The (0001) surface plane of CrIr3 (space group P-6m2, #187) was studied in DFT-r2SCAN, where its surface energy γ equals 2.00 J/m2.